First-principles data

According to BEEF-vdW, Co substituting for Fe (site 3 of 6) in MnFe6PtNi8 in I4mm (16.7% Co) has a near-Fermi-level density of states (DOS, window half-width ≈ 0.4 eV) of 0.922 states/eV per atom, a spin polarisation near the Fermi level of -30.95 %, a cell spin magnetic moment of 23.25 Bohr magnetons and a largest atomic spin magnetic moment of 2.902 Bohr magnetons.
According to PBEsol, a (100) slab of monoclinic Ir2Co in C2/m (film thickness 18.6 Å) has a workfunction of 5.3 eV.
At the r2SCAN+SOC level, a neutral Pt vacancy defect (10-fold site) in hexagonal LaPt4Zn6 in P-6m2 (33-atom supercell, referenced to the pure elements) (remark: doubtful: it includes the strain energy of another functional's geometry) shows a ΔE_f of 2.0 eV.
According to r²SCAN, triclinic YCuW2O8 in P-1 has a 50th-percentile optical transition energy of 6.220 eV.